Simulation summary

At the r2SCAN+D3(BJ)-ATM level, Na$_{2}$Ag$_{2}$Br$_{3}$I [C2, #5] shows a hole effective mass m$_{h}$* harmonically averaged over directions of 1.538 m0.
At the DFT-r2SCAN level, Cs$_{4}$Ca$_{2}$TeS$_{3}$ [Cm, #8] shows a hole effective mass m$_{h}$* harmonically averaged over directions of 1.397 m0, a maximum zone-centre vibrational frequency of the computational cell of 300.4 cm⁻¹ and a Cs$_{2}$CaTe$_{2}$–Cs$_{2}$CaS$_{2}$ mixing energy (Ibam endmembers as reference) of 5.258 meV per atom.
According to HSE06+D3(BJ), monoclinic K₂ThI₅Br [#8] has a hole effective mass m$_{h}$* harmonically averaged over directions of 0.991 m0 and a maximum zone-centre vibrational frequency of the computational cell of 175.5 cm⁻¹.
At the DFT-PBEsol level, LiCdIrH$_{6}$ [F-43m, #216] shows a hole effective mass m$_{h}$* harmonically averaged over directions of 0.648 m0, a VRH shear modulus G of 29.18 GPa, a Hill Young's modulus E$_{H}$ of 76.70 GPa, an elastic stiffness coefficient c$_{11}$ of 103.9 GPa and an elastic stiffness coefficient c$_{12}$ of 51.25 GPa.
According to DFT-r2SCAN, CaP$_{4}$ [P2$_{1}$/c, #14] has a hole effective mass m$_{h}$* harmonically averaged over directions of 0.577 m0.
At the WC level, AlB$_{3}$P$_{3}$As [Pm, #6] shows a hole effective mass m$_{h}$* harmonically averaged over directions of 0.357 m0.
According to mBJ, Pb$_{4}$SSe$_{2}$Te [Cmmm, #65] (remark: doubtful) has a hole effective mass m$_{h}$* harmonically averaged over directions of 0.162 m0.
At the LAK level, Cd$_{2}$SnSSe$_{2}$ [P3m1, #156] shows a hole effective mass m$_{h}$* harmonically averaged over directions of 0.621 m0.
According to r2SCAN+D3(BJ), In5GaSe3S3 [P3m1] has a hole effective mass m$_{h}$* harmonically averaged over directions of 0.306 m0.
According to DFT (LDA), Ba$_{2}$Sr$_{2}$Ti$_{2}$Se$_{7}$S [P1, #1] (remark: doubtful) has a hole effective mass m$_{h}$* harmonically averaged over directions of 1.253 m0.
At the DFT-PBEsol level, SnTaNbSO$_{5}$ [Cm, #8] shows a hole effective mass m$_{h}$* harmonically averaged over directions of 0.714 m0.
At the DFT (LDA) level, HfSe$_{2}$IBr [C2, #5] shows a hole effective mass m$_{h}$* harmonically averaged over directions of 1.566 m0.
According to DFT-r2SCAN, Al$_{4}$SnSiS$_{2}$ [I-4, #82] has a hole effective mass m$_{h}$* harmonically averaged over directions of 0.413 m0.
At the r2SCAN+D3(BJ) level, triclinic AlInGa₂S₄Se₂ [#1] shows a hole effective mass m$_{h}$* harmonically averaged over directions of 0.915 m0.
At the SG4 level, Sc$_{2}$PbSnO$_{6}$ [R3, #146] shows a hole effective mass m$_{h}$* harmonically averaged over directions of 2.670 m0, a VRH shear modulus G of 59.08 GPa, a Hill Young's modulus E$_{H}$ of 156.1 GPa, an elastic stiffness coefficient c$_{11}$ of 253.2 GPa and an elastic stiffness coefficient c$_{12}$ of 128.1 GPa.
At the DFT (LDA) level, Ba$_{2}$TiPtO$_{6}$ [Fm-3m, #225] (remark: doubtful) shows a hole effective mass m$_{h}$* harmonically averaged over directions of 1.855 m0.
At the optB88-vdW level, Cd3ZnSe3Te [Pm] shows a hole effective mass m$_{h}$* harmonically averaged over directions of 0.167 m0.
According to BEEF-vdW, BAl3P3As [Pmm2] has a hole effective mass m$_{h}$* harmonically averaged over directions of 0.326 m0.
At the DFT-PBEsol level, Mg$_{3}$Zn$_{3}$S$_{5}$Se [P3m1, #156] shows a hole effective mass m$_{h}$* harmonically averaged over directions of 0.419 m0, a VRH shear modulus G of 22.89 GPa, a Hill Young's modulus E$_{H}$ of 61.39 GPa, an elastic stiffness coefficient c$_{11}$ of 98.51 GPa and an elastic stiffness coefficient c$_{12}$ of 51.30 GPa.
According to DFT-PBEsol, Sr$_{5}$CaGeO$_{8}$ [Immm, #71] (remark: doubtful) has a hole effective mass m$_{h}$* harmonically averaged over directions of 1.203 m0.
According to DFT-r2SCAN, GeGa$_{2}$O$_{4}$ [Ama2, #40] (remark: doubtful) has a hole effective mass m$_{h}$* harmonically averaged over directions of 1.962 m0.
At the DFT (LDA) level, cadmium metastannate (CdSnO$_{3}$) [R3c, #161] shows a hole effective mass m$_{h}$* harmonically averaged over directions of 2.182 m0.
At the DFT-PBEsol level, K$_{2}$Ca$_{2}$SbBi [P4mm, #99] shows a hole effective mass m$_{h}$* harmonically averaged over directions of 2.283 m0, a VRH shear modulus G of 9.39 GPa, a Hill Young's modulus E$_{H}$ of 24.14 GPa, an elastic stiffness coefficient c$_{11}$ of 37.30 GPa and an elastic stiffness coefficient c$_{12}$ of 4.01 GPa.
According to DFT-PBEsol, ordered Hf$_{0.75}$Zr$_{0.25}$O$_{2}$ [P1, #1] has a hole effective mass m$_{h}$* harmonically averaged over directions of 1.929 m0, a VRH shear modulus G of 111.3 GPa, a Hill Young's modulus E$_{H}$ of 285.4 GPa, a maximum zone-centre vibrational frequency of the computational cell of 722.5 cm⁻¹, a HfO$_{2}$–ZrO$_{2}$ mixing energy (Pca21 endmembers as reference) of 0.159 meV per atom and a Poisson's ratio (Voigt–Reuss–Hill average) of 0.282.
At the DFT-PBEsol level, MgPbSSe [C2/m, #12] shows a hole effective mass m$_{h}$* harmonically averaged over directions of 0.650 m0, a VRH shear modulus G of 30.94 GPa, a Hill Young's modulus E$_{H}$ of 79.60 GPa, a Poisson's ratio (Voigt–Reuss–Hill average) of 0.286, a longitudinal sound speed in the polycrystalline material of 4.078 km/s and a polycrystalline transverse sound velocity of 2.231 km/s.
At the SCAN level, Li$_{2}$ScBiTe$_{4}$ [P2/m, #10] shows a hole effective mass m$_{h}$* harmonically averaged over directions of 0.239 m0.
At the DFT-r2SCAN level, Cs$_{2}$POF$_{5}$ [I4mm, #107] (remark: doubtful) shows a hole effective mass m$_{h}$* harmonically averaged over directions of 3.606 m0.
According to DFT-r2SCAN, HfNF [R-3m, #166] has a hole effective mass m$_{h}$* harmonically averaged over directions of 1.365 m0.
According to PBEsol+D3(BJ), CsRb$_{2}$MgBr$_{5}$ [Immm, #71] (remark: doubtful) has a hole effective mass m$_{h}$* harmonically averaged over directions of 2.169 m0.
According to DFT-PBEsol, Mg$_{2}$Cd$_{2}$Se$_{3}$S [P1, #1] (remark: doubtful: it relaxed to a cell whose proportions differ from the given one's by over 8%) has a hole effective mass m$_{h}$* harmonically averaged over directions of 0.583 m0.
According to DFT-PBEsol, HgBeC$_{4}$N$_{4}$S$_{4}$ [I-4, #82] has a hole effective mass m$_{h}$* harmonically averaged over directions of 2.563 m0, a VRH shear modulus G of 4.18 GPa, a Hill Young's modulus E$_{H}$ of 10.42 GPa, an elastic stiffness coefficient c$_{11}$ of 23.22 GPa and an elastic stiffness coefficient c$_{12}$ of 2.43 GPa.
According to r2SCAN+D3(BJ)-ATM, Ca2LaTaO6 [C2/m] has a hole effective mass m$_{h}$* harmonically averaged over directions of 2.257 m0.